Ti(112̄0)–WSi₂N₄ monolayer interface
functional: r2SCAN+rVV10 with HSE06 band edges
remark: this method failed a lab check: a barrier's change between two contacts, against spectra
electron Schottky barrier: 0.115 eV
hole Schottky barrier: 2.58 eV